Relaxed structures from a DFT study of amorphous Ru36Mo24N40; melt-quenched

They can include metastable forms, forms that only their symmetry keeps from distorting, and reference structures, such as a clean host or a free molecule. Many lattices were held, and may come from another functional. Learned potentials proposed many of the starting structures, and made any amorphous part.

A cell of the glass (34 Mo, 56 N and 50 Ru atoms), relaxed in PBEsol with its volume free:
140
Lattice="11.9053 0 0 0 11.9053 0 0 0 11.9053" pbc="T T T"
Ru 10.16 4.28 0.011
N 7.717 11.232 0.086
Mo 0.55 5.446 0.19
Mo 6.16 10.048 0.213
N 2.323 7.438 0.255
N 5.074 11.836 0.599
Ru 0.396 2.986 0.826
Ru 10.537 9.861 0.768
Mo 5.275 3.734 0.868
N 5.182 5.784 0.92
N 7.996 6.899 0.901
Ru 10.103 6.889 0.927
Ru 0.492 8.068 0.897
N 7.197 4.215 1.038
Ru 3.202 11.158 0.985
Ru 10.483 1.074 1.287
N 3.701 2.389 1.4
Mo 8.204 2.589 1.495
N 6.078 8.52 1.495
Ru 2.627 3.98 1.854
Ru 8.395 11.26 1.932
N 7.284 0.98 2.102
Ru 1.991 1.394 2.058
Ru 2.249 6.671 2.074
Mo 0.59 10.993 2.06
N 10.372 11.281 2.091
Mo 8.126 5.531 2.219
Ru 4.141 8.8 2.204
Ru 8.015 8.278 2.337
Ru 5.666 0.056 2.454
N 2.563 10.073 2.471
Ru 10.607 3.804 2.561
N 10.013 5.7 2.669
N 9.706 2.083 2.844
Mo 4.649 6.056 2.893
Ru 10.774 8.436 2.956
Ru 11.889 6.105 3.075
N 6.423 5.214 3.223
Ru 4.084 2.18 3.331
N 2.888 5.236 3.368
N 8.125 10.038 3.384
N 1.291 0.368 3.563
Mo 1.592 8.726 3.56
Mo 6.179 9.625 3.612
N 11.85 9.896 3.647
N 0.332 4.05 3.711
N 5.019 7.844 3.811
Mo 3.148 11.425 3.971
N 4.848 0.607 4.192
Ru 6.762 6.842 4.278
Mo 9.595 6.688 4.51
N 7.311 3.283 4.632
Mo 8.925 2.163 4.665
Ru 2.46 6.61 4.726
Mo 1.968 3.728 4.85
Mo 5.715 4.239 4.841
Ru 8.578 8.887 4.878
N 3.987 3.29 4.961
Ru 11.021 4.542 5.108
Ru 3.941 8.925 5.06
N 7.62 0.762 5.271
Mo 0.433 0.36 5.361
N 10.513 0.779 5.417
Ru 11.242 9.354 5.359
N 5.673 10.043 5.443
Ru 8.417 4.686 5.575
Ru 0.014 6.89 5.618
Mo 5.872 0.01 5.729
Ru 3.214 1.655 5.791
N 9.576 10.264 5.836
N 1.238 2.07 5.86
N 9.799 3.313 6.009
Ru 1.662 8.769 6.247
Mo 5.107 6.671 6.446
Mo 9.007 0.129 6.512
N 0.699 10.588 6.514
N 2.204 4.717 6.592
Ru 7.599 7.009 6.602
N 5.284 4.675 6.819
Ru 2.654 11.114 6.752
N 3.731 8.104 6.878
Ru 9.978 6.285 7.162
Ru 2.476 6.563 7.338
Ru 0.372 5.059 7.379
N 5.906 0.843 7.51
Mo 9.17 9.459 7.629
N 3.113 2.449 7.71
N 8.769 2.051 7.912
Mo 1.188 1.577 7.978
N 0.014 3.212 7.993
Mo 9.989 3.764 7.976
Mo 3.701 4.371 7.951
N 6.156 7.399 8.002
N 8.797 7.544 8.035
Ru 0.171 7.553 8.109
N 3.77 10.988 8.32
N 11.022 9.207 8.4
N 9.231 11.384 8.363
Mo 4.2 1.053 8.538
Ru 6.18 5.439 8.512
Ru 3.275 9.053 8.501
N 7.339 9.799 8.477
Ru 10.432 1.147 8.594
Mo 0.876 10.174 8.599
Mo 7.072 1.802 8.733
N 0.068 0.032 8.781
N 6.811 3.679 9.151
Ru 4.19 6.854 9.466
Mo 5.918 8.877 9.477
Ru 1.492 5.444 9.617
Ru 10.788 5.731 9.74
N 1.508 2.039 9.927
Mo 8.231 7.253 9.881
Mo 11.628 3.143 10.04
N 9.501 4.133 9.989
N 3.454 4.717 9.955
N 5.375 1.483 10.14
Mo 8.281 10.685 10.058
N 7.915 0.762 10.154
Mo 1.655 7.823 10.219
Ru 3.157 11.137 10.233
Mo 5.086 3.513 10.265
Ru 10.985 8.507 10.296
N 7.09 5.791 10.472
N 4.862 10.195 10.601
Ru 11.181 11.68 10.695
N 9.99 10.122 10.811
N 9.844 7.028 10.911
N 7.445 8.784 10.93
Ru 9.384 1.799 11.007
Ru 7.637 3.858 10.975
Ru 2.251 3.447 11.078
Ru 3.733 8.723 11.38
Ru 1.54 0.806 11.539
Ru 4.019 1.435 11.549
N 11.353 1.611 11.469
Ru 1.175 10.104 11.494
Mo 3.607 5.896 11.646
Mo 6.718 1.126 11.723
Mo 6.152 7.246 11.657

A cell of the glass (34 Mo, 56 N and 50 Ru atoms), relaxed in PBEsol with its volume free:
140
Lattice="11.8412 0 0 0 11.8412 0 0 0 11.8412" pbc="T T T"
N 0.914 9.124 0.029
N 0.961 3.908 0.148
Ru 1.827 7.233 0.197
N 7.464 10.11 0.207
Mo 9.41 5.362 0.29
N 11.764 6.921 0.608
N 8.043 6.676 0.683
Ru 8.484 8.566 0.717
Mo 5.583 10.42 0.888
N 2.377 11.712 0.858
Mo 2.572 9.611 1.122
Ru 4.106 0.929 1.198
N 5.979 1.868 1.18
N 9.264 2.078 1.311
Ru 1.976 2.68 1.355
Mo 0.446 5.298 1.449
Mo 11.361 10.007 1.382
Mo 7.49 3.153 1.515
Mo 3.914 6.223 1.581
Mo 4.539 3.54 1.748
N 10.417 4.623 1.698
N 5.972 5.016 1.882
Ru 6.457 7.089 1.851
N 9.917 8.846 2.073
N 6.309 9.056 2.177
Mo 9.509 0.448 2.275
N 0.357 2.167 2.401
Mo 1.356 0.394 2.475
Ru 4.412 8.613 2.641
N 11.316 11.511 2.678
N 7.765 11.562 2.749
Ru 10.347 2.987 2.829
Ru 1.89 7.204 2.846
N 0.606 8.86 2.834
Ru 6.156 0.809 2.897
Ru 4.006 11.238 3.245
N 8.387 3.637 3.291
Ru 2.483 4.68 3.296
N 5.304 2.622 3.398
N 0.709 5.688 3.377
N 7.795 6.96 3.442
Mo 7.059 5.11 3.512
Ru 3.463 2.033 3.694
Mo 9.103 8.469 3.745
Ru 2.179 9.672 3.715
Mo 6.563 10.183 3.799
Ru 0.744 2.708 4.222
Ru 3.993 6.621 4.204
Ru 7.091 2.58 4.526
N 11.015 3.882 4.459
Ru 4.761 4.199 4.495
N 8.461 10.115 4.548
Ru 11.035 0.124 4.585
Mo 8.4 0.321 4.711
Ru 6.375 7.458 4.741
N 10.541 7.512 4.739
Ru 11.73 9.124 4.687
Mo 11.406 5.766 5.066
Mo 2.301 0.256 5.237
N 2.336 2.3 5.246
Ru 4.316 9.156 5.192
N 0.74 10.877 5.152
N 6.611 4.303 5.449
Ru 10.106 2.494 5.465
Ru 2.009 7.48 5.469
Ru 5.128 11.8 5.561
N 9.491 5.609 5.8
N 6.025 10.017 5.767
N 8.321 1.92 6.01
Ru 2.791 4.87 6.027
Ru 9.693 10.011 6.006
N 1.078 5.892 6.3
N 3.515 10.81 6.335
Mo 7.612 5.708 6.442
N 0.684 8.828 6.594
N 6.35 7.242 6.661
Mo 9.681 7.473 6.685
Mo 4.374 6.813 6.849
Ru 5.216 4.152 6.924
N 1.227 1.03 7.046
Mo 3.113 2.181 7.085
N 4.815 1.165 7.191
Ru 6.894 1.326 7.178
Mo 2.685 9.109 7.193
Mo 0.349 10.912 7.21
Ru 9.456 0.454 7.289
Ru 10.37 4.645 7.283
N 8.421 9.082 7.314
Mo 11.435 2.217 7.518
Mo 6.995 10.443 7.574
Mo 0.398 7.352 7.881
N 10.372 10.64 7.932
Ru 1.025 4.931 8.034
N 8.61 4.495 8.345
N 3.181 7.554 8.297
Mo 4.074 11.349 8.28
N 4.835 5.539 8.355
Ru 7.204 7.815 8.354
N 2.042 10.598 8.479
N 10.408 7.839 8.607
N 9.79 1.853 8.705
N 11.464 3.809 8.789
Ru 6.758 5.196 8.83
Ru 5.394 2.469 8.948
Ru 3.381 4.27 8.91
N 5.51 10.127 8.883
Mo 1.638 0.675 9.002
Ru 7.928 2.801 9.042
N 2.421 2.542 9.099
Mo 9.133 6.251 9.14
Ru 4.708 8.385 9.172
Mo 9.272 9.497 9.218
Ru 8.004 0.166 9.469
N 1.051 8.255 9.537
Mo 10.778 0.265 9.587
Ru 2.236 6.574 9.696
N 4.655 0.737 9.883
Ru 0.945 10.172 10.132
Mo 0.795 3.15 10.187
Ru 6.848 9.653 10.257
Ru 4.769 5.902 10.378
N 10.366 5.994 10.572
Mo 11.35 7.786 10.705
Ru 3.515 2.355 10.809
Ru 7.012 6.877 10.844
Ru 6.47 3.932 10.936
Ru 3.254 11.537 10.869
N 11.213 1.885 10.995
Mo 6.149 1.221 11.109
Mo 9.246 2.007 11.093
N 9.785 8.941 11.121
N 7.994 0.551 11.431
Ru 0.925 0.751 11.504
N 8.364 3.85 11.543
N 11.363 11.154 11.479
N 4.59 3.866 11.592
Ru 2.762 4.743 11.584
N 4.05 9.891 11.618
Ru 9.281 10.904 11.602
Ru 4.593 8.02 11.755

A cell of the glass (34 Mo, 56 N and 50 Ru atoms), relaxed in PBEsol with its volume free:
140
Lattice="11.8859 0 0 0 11.8859 0 0 0 11.8859" pbc="T T T"
Mo 9.294 6.296 0.017
Ru 1.115 3.403 0.11
Mo 9.44 11.356 0.065
Ru 5.659 4.032 0.199
Ru 6.059 11.283 0.171
Ru 7.145 1.835 0.406
Mo 2.71 6.608 0.412
N 4.795 7.182 0.351
N 2.296 8.576 0.415
Mo 4.329 9.13 0.375
Ru 0.269 10.796 0.543
Mo 10.44 3.804 0.624
N 3.248 1.362 0.699
N 8.563 3.111 0.741
N 6.411 9.506 0.971
N 7.831 11.882 0.981
Mo 8.131 8.564 1.084
Ru 11.698 1.327 1.194
N 10.735 5.691 1.246
Ru 3.438 3.286 1.371
N 7.94 6.603 1.478
Mo 0.669 8.325 1.564
N 10.625 11.584 1.653
Ru 5.016 1.261 1.814
N 2.706 5.099 1.906
N 6.238 4.486 1.999
Mo 4.64 5.826 1.998
Ru 2.17 0.424 2.116
N 3.752 9.827 2.149
Mo 0.578 5.2 2.156
N 10.389 2.4 2.293
N 6.677 1.962 2.562
Mo 7.451 10.604 2.582
Mo 10.59 9.923 2.702
Ru 1.268 2.76 2.799
Mo 8.501 2.871 2.771
N 8.81 9.06 2.944
N 0.57 0.961 3.083
N 0.284 7.027 3.125
Ru 2.078 9.889 3.249
Mo 7.19 5.661 3.325
N 5.678 7.032 3.258
Mo 4.422 11.305 3.404
N 8.943 4.519 3.545
Ru 2.25 7.038 3.53
N 8.582 0.017 3.573
Mo 5.555 3.343 3.576
Mo 4.466 8.559 3.637
N 5.964 9.931 3.647
Mo 10.364 0.895 3.662
Ru 10.755 3.718 3.747
Ru 3.412 1.96 3.827
Ru 2.748 4.549 3.867
N 0.204 10.386 4.07
Ru 7.029 1.1 4.258
N 8.13 6.999 4.404
Mo 0.256 8.432 4.589
Ru 0.238 5.753 4.753
Mo 9.313 8.37 4.827
Mo 1.334 0.135 4.885
N 3.399 0.301 4.861
Ru 4.865 5.963 4.852
N 6.489 4.718 5.046
Ru 8.169 10.908 5.267
N 11.709 3.9 5.399
N 11.168 0.707 5.505
Ru 2.798 8.686 5.55
Ru 5.67 10.187 5.541
Ru 1.577 2.861 5.613
N 10.811 7.109 5.575
Ru 10.803 10.537 5.749
Ru 4.958 1.048 5.83
Ru 4.006 3.658 5.898
Ru 2.582 6.009 5.991
Mo 7.147 6.476 6.001
Ru 9.296 1.241 6.051
Ru 6.659 3.038 6.056
N 2.072 10.443 6.071
Ru 5.218 8.019 6.545
N 1.703 1.169 6.636
N 8.439 2.749 6.727
N 9.567 9.086 6.652
N 7.982 0.137 6.912
Ru 7.6 9.166 7.117
Mo 0.271 7.051 7.217
Mo 0.192 4.262 7.289
Ru 9.489 7.149 7.317
Mo 3.621 10.667 7.299
N 8.181 5.614 7.435
Ru 0.914 9.718 7.419
Mo 11.785 1.186 7.474
Ru 4.632 5.669 7.604
N 11.314 11.015 7.636
N 4.356 0.534 7.688
N 5.822 4.123 7.698
N 1.726 5.482 7.704
Mo 6.319 11.646 7.905
Ru 2.718 3.736 8.001
N 10.791 5.854 8.125
Ru 9.257 11.21 8.145
N 11.078 2.865 8.219
Mo 5.242 2.299 8.292
Mo 7.897 3.768 8.312
N 4.871 7.475 8.405
Ru 3.189 8.448 8.417
Ru 2.4 0.983 8.547
N 1.292 8.109 8.572
N 7.518 10.215 8.819
Ru 5.711 9.093 9.183
N 3.467 2.598 9.406
Ru 8.057 6.124 9.423
N 6.288 0.971 9.457
Mo 10.378 4.358 9.499
Ru 1.894 6.226 9.504
Ru 10.7 7.266 9.586
Mo 11.753 11.219 9.61
N 0.793 1.157 9.731
N 8.99 2.856 9.733
Ru 5.864 4.638 9.692
Mo 8.453 8.646 9.727
Ru 10.686 1.705 9.942
Mo 3.243 10.566 9.913
N 11.163 9.173 10.013
N 9.802 11.781 9.995
N 6.853 7.638 10.091
Ru 4.431 6.795 10.299
Mo 1.163 8.609 10.544
Ru 3.433 4.232 10.688
N 4.981 10.266 10.733
N 6.284 0.915 10.75
N 1.453 10.676 10.804
N 11.417 3.323 10.858
Ru 8.01 4.067 11
Mo 4.481 1.858 11.108
N 1.796 5.203 11.173
N 8.774 9.626 11.346
Ru 1.769 0.809 11.4
Ru 0.096 6.226 11.641
Ru 6.741 6.434 11.684
Ru 10.581 8.683 11.811
